Calculated properties

crystal & space group & case & theory & remark & result \\
\hline
fully H-covered 4H-SiC(0001) with one adatom on each top Si site & - & reaction Si-H* + MoO2Cl2 → Si-(MoO2Cl2·H)*, supercell area of 0.98 nm² & r²SCAN+rVV10 & on the hexagonally stacked one of this polytype's two terraces & Bader charge of the reacting Si atom at the transition state 2.86 e; Bader charge of the reacting H atom at the transition state -0.56 e; Bader charge of the reacting Mo atom at the transition state 2.43 e; Bader charge of the reacting O atom at the transition state -1.03 e \\
silver (Ag) & - & migration of the oxygen interstitial, path: the lowest for long-range travel & GGA-PBEsol & this method missed its lab check & lowest principal value of the migration dipole tensor, P$_{saddle}$ − ⟨P$_{ground}$⟩ with the ground state averaged over its orientations (positive when it dilates the lattice) -3.8 eV; ΔP$_{2}$ (ΔP$_{1}$ ≤ ΔP$_{2}$ ≤ ΔP$_{3}$), principal values of the saddle-point elastic dipole minus the orientation-averaged ground-state dipole, positive = expansive 4.6 eV; ΔP$_{max}$, largest principal elastic dipole of the transition state after subtracting the orientation-averaged ground-state dipole (positive for dilatation of the crystal) 4.6 eV \\
gaseous Ru(C6H6)(chd) & - & name: (benzene)(1,3-cyclohexadiene)ruthenium & PBE0-D3(BJ)//ωB97X-D3(BJ) & not checked against measurements & vertical ionisation energy (VIE) 6.75 eV; adiabatic ionisation energy 6.19 eV \\
dimolybdenum carbide (Mo$_{2}$C) & Pbcn, #60 & solute Ru atoms, Δμ$_{i}$ ≤ 0 and vacancy E$_{f}$ ≥ 0 as the only bounds on the rich limits, no limits from other compounds & r2SCAN meta-GGA & this method missed its lab check; this route is in doubt & activation energy for Mo-vacancy-mediated diffusion at equilibrium under Mo-rich conditions, referenced to the most stable site 4.84 eV; equilibrium activation energy Q for diffusion via Mo vacancies in the C-rich limit, measured from its lowest-energy site 4.59 eV \\
HCl adsorbed on NiSi(111) exposing both Ni and Si atoms & - & - & detailed balance with unit sticking on optB88-vdW//rev-vdW-DF2 & the same calculation in rev-vdW-DF2 missed its lab check on binding energies & log10 of the rate constant for desorption in s⁻¹ at 200 °C 11.2; log10 of the rate constant for desorption in s⁻¹ at 300 °C 11.6; log10 of the rate constant for desorption in s⁻¹ at 400 °C 11.9 \\
HfO$_{2}$($\bar{1}$11) (monoclinic, hydroxylated, 2.3 terminal OH nm⁻² + 2.3 bridging OH nm⁻²) & - & C atom (in C6H16HfN2; bonded to 3 H and C; C-C 1.53 Å) of the adsorbed product of the step O-H* + O-Hf(NEtMe)3* → (O)2Hf(NEtMe)2* + HNEtMe (earlier: Hf(NEtMe)4 binds at O-H and loses NEtMe as HNEtMe), surface concentration Γ = 0.76 nm⁻² & PBEsol ΔSCF on r²SCAN+rVV10 geometries & its lab check passed, but had no case like this; the product may have lower forms & C 1s core ionization energy (relative to the vacuum level of the surface with no adsorbate, calibrated using one experimental peak) 289.49 eV \\
first intermediate in the aqueous cleavage of the Si-N bond of Si(NH2)3-NHSiH3 (a cluster model of silicon nitride) by water (helped by NH4⁺) & - & 3 further explicit waters, etchant at 1 mol/L, associative path; at this point: adduct & B3LYP-D4/C-PCM & - & Si-N bond distance (bond to the leaving group) 1.743 Å; Si-O bond length (entering group) 1.745 Å; bond angle between the newly attached and departing groups 92 degrees \\
θ-alumina & - & fluorine-on-oxygen substitution (FO), most stable geometry for each charge state & HSE06 hybrid DFT & not checked against measurements & relaxation volume of the defect with charge -1, electron chemical potential at the VBM 6.6 Å^3; relaxation volume at charge -1, Fermi level at the bottom of the conduction band -0.7 Å^3; sensitivity of the defect formation energy to biaxial tensile strain in the (001) plane, charge state -1, electron chemical potential at the VBM -226 meV/%; strain derivative of the defect formation energy under uniaxial tension along [100], charge state -1, Fermi level at the VBM -25 meV/% \\
CO$_{2}$ on AlN(0001) with 75% of top Al sites capped by NH$_{2}$ and 25% by NH$_{3}$ & - & coverage 1.00 × 10¹⁴ cm⁻², molecular state & HSE06-D3//r²SCAN+rVV10 & not checked against measurements; the slab has an unscreened polarization field; at best metastable, as a reacted form is lower in r2SCAN+rVV10 & E$_{slab}$+ads − E$_{slab}$ − E$_{ads}$,free -0.22 eV \\
germanium–hydrogen bond cleavage by HF in aqueous media for germanium modeled as a GeH(GeH$_{3}$)$_{2}$–H cluster & - & 1 further explicit water, etchant at 1 mol/L, direct path with no adduct & r²SCAN-D4/SMD//B3LYP-D4 & this method missed its lab check; ωB97M-V's barriers for Ge and SiGe are far above those from measured etch rates & overall free-energy barrier ΔG‡ (25 °C, largest climb from the reactants or any earlier minimum) 159.7 kJ/mol; per-bond log10 TST rate (rate in s⁻¹) for 1 M etchant at T = 25 °C -15.2 \\
gas-phase reaction InCl2(OAc) → InCl2 + OAc & - & - & r²SCAN-D4//PBE0-D3(BJ) & not checked against measurements & BDE_298 358.3 kJ/mol \\
structurally rearranged OH-functionalized amorphous SiO$_{2}$ that has adsorbed 4.1 HF molecules per square nanometer & - & removal of one surface atom as H2O(g), cell area 1.45 nm² & RPBE//r²SCAN+rVV10 & not checked against measurements; a rebuilt layer, which a real surface needn't reach; an upper bound; one patch of a glass that a learned potential made & energy of removal at the most favourable site found, using surface ligands where any are needed 0.52 eV \\
amorphous InGaZnO4 with 6.9 OH per nm² & - & surface In atom (bonded to 4 O, and to Cl of the adsorbate; 1.3 Å below the adsorbate-free surface's top heavy atom) beside intact adsorbed TiCl4, coverage 0.86 per nm² & r²SCAN ΔSCF on r²SCAN+rVV10 geometries & its lab check passed, but had no case like this; one small patch, and a learned potential made the glass; the surface is metastable, as it has a lower form; a bond of the surface opens & ΔBE(In 3d5/2) vs. the substrate peak 0.73 eV; ΔBE_initial(In 3d5/2) vs. substrate peak 0.58 eV; screening component of the substrate-referenced indium 3d5/2 binding-energy shift 0.15 eV \\
metal–insulator–metal stack of o-Hf$_{0.5}$Zr$_{0.5}$O$_{2}$ and two W(001) contacts, enriched in oxygen by 6.0 atoms per nm² & - & added Cl atom (bonded to 2 W at 2.44 to 2.50 Å and 1 Zr at 2.49 Å; 1.5 Å into the orthorhombic Hf0.5Zr0.5O2 from the electrode's outer plane that the polarization points towards) at Cl on O's site (1.5 Å into the orthorhombic Hf0.5Zr0.5O2 from the electrode's outer plane that the polarization points towards) in a stack & PBEsol ΔSCF on r²SCAN geometries & atoms' shifts narrowly missed their lab check; one small model of the interface; the stack has a lower, rebuilt form; includes a wider rearrangement of the stack; the oxide's binding energies are probably too high & E$_{B}$(Cl 2p3/2) relative to E$_{F}$, calibrated to one measured peak 199.67 eV \\
polar orthorhombic (Pca21) ZrO2 with Sc on 6.25% of the cation sites and compensating vacancies on 1.56% of the O sites & - & (111) film at +1% biaxial strain, one quasi-random Zr30Sc2O63 cell, uniform polarization reversal with oxygen crossing the cation planes, through Pbcm & r²SCAN+rVV10 & - & volume per cation site (TS) 33.76 Å^3; theoretical band gap E$_{g}$ (at the transition state) 3.73 eV \\
tetragonal P42/nmc Hf$_{0.5}$Zr$_{0.5}$O$_{2}$ with Ce substituting 12.5% of the cations & - & fully relaxed Hf$_{14}$Zr$_{14}$Ce$_{4}$O$_{64}$ supercell, one special quasi-random structure & DFT-LDA & not checked against measurements & theoretical band gap E$_{g}$ (counting any defect levels) 2.35 eV \\
a-Si$_{3}$N$_{4}$ with 4.3 NH$_{2}$/nm² and 4.3 NH/nm² & - & reaction N-H* + MoCp2H2 → N-MoH2(C5H5)* + CpH (MoCp2H2 = bis(cyclopentadienyl)dihydridomolybdenum) at a full inhibitor layer of acetylacetone (enol) (bound by Hacac + NH2* → C5H7O2* + NH3; 3.4 per nm²), less one molecule per cell,, 1.16 nm² supercell, gas pressure 10 Pa & transition-state theory on rev-vdW-DF2//r²SCAN+rVV10 & not checked against measurements; a spectator ligand has slipped on or left its metal; its edge-sharing tetrahedra may be unusually reactive; one patch of a glass that a learned potential made; the slab has a lower form; with estimated vibrations & Arrhenius E$_{a}$ of the reaction from the adsorbed state at 250 °C 3.15 eV; log10 k$_{fwd}$ (k$_{fwd}$ in s⁻¹, adsorbed reactant) at 250 °C -18.8; base-10 logarithm of the reverse rate coefficient in s⁻¹ at 250 °C 12.2; log10 of the reactive sticking coefficient at 250 °C -30.5 \\
β-Ga$_{2}$O$_{3}$(010) slab in vacuum (10 cation layers, bulk space group C2/m) & - & planes indexed using lattice constants 12.2, 3.0, 5.8 Å, after adsorption of 2 H$_{2}$O on each face of the 69 Å² cell & PBEsol on r²SCAN+rVV10 geometries & the same calculation in r2SCAN+rVV10 missed its lab check & γ$_{surf}$ (mean of both faces, relative to the crystal and free H2O at 0 K) 0.58 J m-2; mean H$_{2}$O uptake energy per molecule, relative to the adsorbate-free film (negative if downhill) -1.688 eV \\
amorphous Ta$_{2}$O$_{5}$ surface bearing 4.7 OH groups per nm² & - & reaction O-H* + HfCl4 → O-HfCl3* + HCl at a full inhibitor layer of acetylacetone (enol) (bound by Hacac + OH* → C5H7O2* + H2O; 3.1 per nm²), less one molecule per cell,, supercell area of 1.27 nm² & ωB97M-V//r²SCAN+rVV10 & not checked against measurements; one patch of a glass that a learned potential made; the slab has a lower form & E(adsorbed products) − E(separated reactants) -1.88 eV; ΔE$_{rxn}$ (separated reactants → separated products) -1.58 eV \\
bond breaking in a free SeCl molecule to give neutral Se and Cl atoms & - & - & CCSD(T)//ωB97X-D3(BJ) & not checked against measurements & 0 K bond dissociation energy 2.60 eV \\
wurtzite AlN with Lu on 16.7% of the cation sites & - & (0001) film at -1% biaxial strain, one quasi-random Al40Lu8N48 cell & DFT-LDA & not checked against measurements & κ$_{⊥}$ (static, perpendicular to c, fixed strain) 8.81; ε$_{33}$^S (static) 10.72 \\
reaction AlOCl⁺(g) → AlO(g) + Cl⁺(g) & - & - & ωB97M-V//ωB97X-D3(BJ) & not checked against measurements & D(0 K) 7.51 eV \\
monoclinic ZrO2 & P21/c & C on O's site next to C on O's site, charge 0, at a 4-fold site of O and a 3-fold site of O, C1 symmetry & RPBE at r²SCAN's lattice & - & d(C–C) at the defect 1.380 Å \\
one Sn atom on a substrate-free 1T-TiS$_{2}$ single layer with an isolated S vacancy in the upper atomic plane of S & - & at its adsorption site for approach from above, sheet supercell of 47 atoms & r²SCAN+rVV10 & - & work function of the face carrying the atom 5.39 eV \\
gallium nitride (GaN) & - & aluminum-hydrogen pair (Al$_\text{Ga}$–H$_\text{i}$), charge -1, atom: Al with 1 H at 1.76 Å and 4 N at 1.92 to 1.99 Å, part of the defect & HSE06 ΔSCF on r²SCAN geometries & such values missed their lab check, which had only other elements & Al 2p XPS chemical shift vs. Al on the Ga site (q = 0) -0.64 eV \\
conversion of adsorbed CHCHCHCHCH and adsorbed oxygen into adsorbed CHCHCHCHC and adsorbed OH on Ir(111) & - & - & harmonic transition-state theory on r²SCAN+rVV10//rev-vdW-DF2 & the same calculation in rev-vdW-DF2 missed its lab check on barriers & 200 °C forward rate constant per site at unit coverages, log10(k/s⁻¹) -0.4; 300 °C forward rate constant per site at unit coverages, log10(k/s⁻¹) 2.0; 400 °C forward rate constant per site at unit coverages, log10(k/s⁻¹) 3.7; log10 of the reverse rate constant in s⁻¹ at 300 °C, per site at unit coverages 0.9 \\
the gas-phase reaction TaCl4(NEtMe) → TaCl3(NEtMe) + Cl & - & - & CCSD(T)//PBE0-D3(BJ) & - & BDE_298 362.4 kJ/mol \\
L12 ScPd$_{3}$ & Pm$\bar{3}$m, #221 & - & HSE06 hybrid DFT & not checked against measurements & Sharvin conductance per unit area through the (001) plane 0.473 ×10¹⁵ S/m²; Sharvin conductance per unit area through the (110) plane 0.500 ×10¹⁵ S/m²; Sharvin conductance per unit area through the (111) plane 0.528 ×10¹⁵ S/m²; average Sharvin conductance per unit area over all plane orientations 0.501 ×10¹⁵ S/m² \\
amorphous Ga-Zn oxide (Ga:Zn = 1:2) & - & O atom (bonded to 4 Zn at 1.91 to 2.03 Å), defect-free, quenched sample 2 & r2SCAN meta-GGA & such values missed their lab check; a learned potential made the glass & C_Q(¹⁷O) 1.28 MHz; EFG asymmetry parameter η 0.87 \\
gas-phase reaction Zn(OH) → Zn + OH & - & - & a collision-limit estimate on r²SCAN-D4//PBE0-D3(BJ) & not checked against measurements & upper bound on log10(k∞/s⁻¹) at 200 °C -6.5; upper bound on log10(k∞/s⁻¹) at 300 °C -2.8; upper bound on log10(k∞/s⁻¹) at 400 °C -0.1 \\
[Ru(SO$_{4}$)(OH)(H$_{2}$O)$_{4}$] in aqueous solution & - & octahedral, doublet, ligand bound by 1 sulfuryl O; ligand, in any protonation state: sulfate & B3LYP-D4/C-PCM with no outer waters & - & O–H bond length of the H with the most positive partial charge 0.973 Å; vibrational ZPE 351.5 kJ/mol; CN(Ru) 6 \\
Ti$_{2}$AlC & P6$_{3}$/mmc, #194 & migration of the boron interstitial, highest-D direction, (001) in-plane, exposed to B$_{2}$H$_{6}$ and H$_{2}$ each at 1 bar, Henrian behavior and no compound precipitation assumed & RPBE + harmonic transition-state theory on rescaled r²SCAN geometries and vibrations & not checked against measurements; beyond the dilute limit, so only a formal value & log10 P (permeability in atoms/m/s, T = 100 °C) 10.5; log10 P (permeability in atoms/m/s, T = 400 °C) 18.3; log10 P (permeability in atoms/m/s, T = 800 °C) 22.0 \\